DFT results

We ran PET-OMat-S (machine-learned potential) on Ir7Ni (Fm-3m) (+3% [110] uniaxial strain) and found that its strain energy is 16.34 meV atom⁻¹ and its uniaxial stress (tension positive) is 11.83 GPa. We ran r2SCAN meta-GGA on Cu2InGa4 (C2/m) (-1.5% biaxial strain in the (100) plane) (remark: doubtful) and found that its strain energy is 2.992 meV atom⁻¹. When Sc2SbSe (R-3m) (-2.4% biaxial strain in the (11-20) plane) is calculated with MACE-MPA-0 (machine-learned potential), the strain energy is 11.04 meV atom⁻¹ and the mean in-plane stress (negative in compression) is -3.340 GPa. When SiO2 (P6322) (-2.4% uniaxial strain along [0001]) is calculated with PET-OMat-S (machine-learned potential), the strain energy is 6.133 meV atom⁻¹ and the uniaxial stress (tension positive) is -5.023 GPa. We ran r2SCAN+SOC on strontium peroxide (I4/mmm) (uniaxially strained by +2% along [100], zero transverse strain) and found that its strain energy is 2.965 meV atom⁻¹ and its uniaxial stress (tension positive) is 3.374 GPa. We ran r2SCAN meta-GGA on ScRh4In3 (R-3m) (+2.25% shear strain between [1-100] and [0001]) and found that its strain energy is 1.668 meV atom⁻¹ and its σ_shear is 1.370 GPa. We ran PET-OMat-S (machine-learned potential) on Si5Ge6C (P3m1) (+1.5% [0001] uniaxial strain) and found that its strain energy is 2.221 meV atom⁻¹ and its uniaxial stress (tension positive) is 2.334 GPa. When sulfur dioxide (Aea2) (+0.8% [100] uniaxial strain) is calculated with PET-OMat-S+D3(BJ) (machine-learned potential), the strain energy is 0.047 meV atom⁻¹ and the uniaxial stress (tension positive) is 0.106 GPa.